DFT (r2SCAN) run on EuAcPd4 [F-43m] finished: site moments (Eu) = 6.87 μB, site moments (Ac) = 0.06 μB